- Si₀.₅Ge₀.₅(100)(2×1) with one H per dimer atom, after H-to-I exchange of 6.5 H/nm², 1.23 nm² cell: r2SCAN+rVV10 (remark: from a provisional projection; one random arrangement of the alloy) ICOHP_avg of unbroken back bonds to Ge and Si (pre-modification, surface Si that bonds to 1 added I) -5.32 eV, average ICOHP of intact back bonds to Ge and Si after modification, for surface Si bonded to 1 added I -5.30 eV